When p-type conduction in indium monosulfide (R3m) is calculated with HSE06 with spin–orbit coupling, the thermopower at 600 K for a doping level of 1e+18 cm⁻³ is 555 uV/K, the thermopower at 600 K for a doping level of 1e+19 cm⁻³ is 358 uV/K, the thermopower at 600 K for a doping level of 1e+20 cm⁻³ is 172 uV/K and the thermopower at 600 K for a doping level of 1e+21 cm⁻³ is 49 uV/K.